Simulation summary

Crystal  Symmetry  System  Functional  Calculated direct gap Eg,dir [eV]
Cs2PtF4Cl2  I4/mmm  -1% uniaxial strain along [001]  r²SCAN  2.343
GeGa2O4  Ama2, No. 40  +1% biaxial strain in the (010) plane  HSE12  5.101
Al4NP3  P3m1  -  B1WC  1.353
RbZnSb (rubidium zinc antimonide)  P-6m2, No. 187  -  r²SCAN  0.885